Simulation summary

## monoclinic ScIn2Ga3N6 in Cm, neutral In-on-Ga antisite defect (site 1 of 3), supercell size: 36 atoms, reference: pure elements
PET-OMat-S (machine-learned potential) results
formation energy: 1.11 eV